Task: estimate the PBE+D3(BJ) result for In3Ga4AlSe8 (P3m1) (uniaxial [1-100] strain of +2%).
Answer: me* 0.09 m_e

Q: What does DFT (PBEsol) give for Hg2SeTe (R3m)?
A: The arithmetic mean of the Voigt and Reuss shear moduli is 13.79 GPa, the modulus of elasticity (Hill average) is 37.60 GPa, the elastic tensor component C11 is 68.59 GPa, the elastic tensor component C12 is 36.03 GPa, the elastic tensor component C13 is 31.92 GPa and the elastic tensor component C33 is 74.87 GPa.

Task: estimate the DFT (PBEsol) result for Ga2PSb (P3m1).
Answer: lattice constant a 4.069 Å, unit-cell parameter c 6.740 Å, calculated density 5.019 g cm⁻³ and average nearest-neighbour interatomic distance 2.435 Å

Q: What does DFT (PBEsol) give for NiHgAl4 (R-3m)?
A: The average DOS within approximately ±0.2 eV of the Fermi level is 0.317 states/eV per atom.

Task: estimate the DFT (PBEsol) result for LaPb2TaO6 (C2/m).
Answer: lattice constant a 10.04 Å, lattice parameter b 5.892 Å, unit-cell parameter c 6.188 Å, calculated density 9.036 g cm⁻³, average nearest-neighbour interatomic distance 2.128 Å and conventional unit cell angle β 123.5 degrees

Q: What does PBE+D3(BJ) give for Si3C2Ge (Pmm2) (+1.6% biaxial strain in the (010) plane) (remark: doubtful)?
A: The average DOS within approximately ±0.4 eV of the Fermi level is 0.141 states/eV per atom.

Q: What does HSE06@PBE give for GaBN2 (P3m1) ((0001) biaxial strain, ε∥ = +1.6%, ε⊥ = 0)?
A: The calculated lowest direct bandgap is 4.409 eV.

Q: What does DFT (PBE) give for Hf2ZrTiO8 (P2) (uniaxial [001] strain of +1.6%)?
A: The calculated lowest direct bandgap is 3.014 eV.

Q: What does DFT (PBEsol) give for wurtzite CdTe (P63mc)?
A: The bulk modulus B is 42 GPa.
Experiment gives CdTe (zincblende, F-43m) a bulk modulus of 42.4 GPa.

Task: estimate the DFT (PBE) result for CuAu-ordered AlGaAs2 (P-4m2).
Answer: minimum optical phonon frequency ω_min at the Γ point (imaginary modes negative) 86.19 1/cm

Q: What does DFT (PBEsol) give for ThB6 (Pm-3m) (biaxial ε∥ = +1.6%, (001) plane)?
A: The average DOS within approximately ±0.2 eV of the Fermi level is 0.233 states/eV per atom, the strain energy is 8.498 meV atom⁻¹ and the average in-plane stress (σxx + σyy)/2 (tensile > 0) is 8.414 GPa.

Q: What does r2SCAN meta-GGA give for orthorhombic perovskite BaPbO3 (uniaxial [100] strain of -1.5%)?
A: The strain energy is 2.056 meV atom⁻¹ and the σ (uniaxial, tension positive) is -2.551 GPa.